DFT results

crystal & space group & theory & energy above hull [meV/atom] & cohesive energy [eV/atom] & density [g/cm³] \\
\hline
C6H5N3O2 & P212121 & r²SCAN+rVV10 & 511 & 4.83 & 1.65 \\